{"compound": "In2O3 (Ia-3) with Te on 3.12% of the In sites (9.5×10²⁰ cm⁻³)", "system": "periodic array of neutral dopants, site beside 6 O, at the undoped r2SCAN lattice, site symmetry 3, no spin-orbit coupling", "method": "DFT (r2SCAN)", "remark": "not checked against measurements; another form is close in energy, and other methods may prefer it", "computed mean in-gap impurity-band position ⟨E_IB⟩ − E_VBM [eV]": 1.00, "computed lowest energy of the dopant-induced band in the gap, referenced to the top of the valence band [eV]": 0.72, "computed highest energy of the in-gap dopant band relative to the VB edge [eV]": 1.06, "filling fraction of the dopant-induced band in the gap [%]": 100, "projection of the in-gap impurity band onto the Te atom [%]": 23, "contribution of the atoms neighboring Te to the in-gap impurity band [%]": 57}
{"compound": "BP (space group F-43m) doped with Cd to 1.3×10²¹ cm⁻³ (3.12% substitution of B)", "system": "periodic dopants in the neutral charge state, lattice vectors of the r2SCAN-relaxed undoped host, spin-orbit effects omitted", "method": "DFT (r2SCAN)", "remark": "not checked against measurements; its carriers are neither clearly free nor bound; the valence band edge is ill-defined", "computed mean in-gap impurity-band position ⟨E_IB⟩ − E_VBM [eV]": 0.14, "computed lowest energy of the dopant-induced band in the gap, referenced to the top of the valence band [eV]": -0.07, "computed highest energy of the in-gap dopant band relative to the VB edge [eV]": 0.48, "filling fraction of the dopant-induced band in the gap [%]": 76, "projection of the in-gap impurity band onto the Cd atom [%]": 14, "contribution of the atoms neighboring Cd to the in-gap impurity band [%]": 30}
{"compound": "Ge (Fd-3m) doped with 1.56 at.% substitutional O (6.8×10²⁰ cm⁻³)", "system": "periodic array of neutral dopants, at the undoped r2SCAN lattice, site symmetry mm2, no spin-orbit coupling, conduction band edge taken at L", "method": "TASK on r²SCAN geometries", "remark": "not checked against measurements; another form is close in energy, and other methods may prefer it; its carriers are neither clearly free nor bound; the valence band edge is ill-defined", "computed mean in-gap impurity-band position ⟨E_IB⟩ − E_VBM [eV]": 0.19, "computed lowest energy of the dopant-induced band in the gap, referenced to the top of the valence band [eV]": -0.09, "computed highest energy of the in-gap dopant band relative to the VB edge [eV]": 0.49, "filling fraction of the dopant-induced band in the gap [%]": 2, "projection of the in-gap impurity band onto the O atom [%]": 3, "contribution of the atoms neighboring O to the in-gap impurity band [%]": 38}
{"compound": "3C-SiC (F-43m) with Tl on 6.25% of the Si sites (3.0×10²¹ cm⁻³)", "system": "periodic array of neutral dopants, at the undoped r2SCAN lattice, no spin-orbit coupling", "method": "TASK on r²SCAN geometries", "remark": "not checked against measurements; its carriers are neither clearly free nor bound; the valence band edge is ill-defined", "computed mean in-gap impurity-band position ⟨E_IB⟩ − E_VBM [eV]": 0.12, "computed lowest energy of the dopant-induced band in the gap, referenced to the top of the valence band [eV]": -0.11, "computed highest energy of the in-gap dopant band relative to the VB edge [eV]": 0.32, "filling fraction of the dopant-induced band in the gap [%]": 61, "projection of the in-gap impurity band onto the Tl atom [%]": 14, "contribution of the atoms neighboring Tl to the in-gap impurity band [%]": 36}
{"compound": "F-doped GaN (P63mc, 6.25% of N sites substituted, 2.7×10²¹ cm⁻³)", "system": "neutral-dopant supercell, cell held at the pristine r2SCAN lattice, mirror-only site symmetry, spin-orbit coupling omitted", "method": "LAK on r²SCAN geometries", "remark": "not checked against measurements; another form is close in energy, and other methods may prefer it", "computed mean in-gap impurity-band position ⟨E_IB⟩ − E_VBM [eV]": 1.46, "computed lowest energy of the dopant-induced band in the gap, referenced to the top of the valence band [eV]": 0.62, "computed highest energy of the in-gap dopant band relative to the VB edge [eV]": 1.86, "filling fraction of the dopant-induced band in the gap [%]": 100, "projection of the in-gap impurity band onto the F atom [%]": 11, "contribution of the atoms neighboring F to the in-gap impurity band [%]": 45}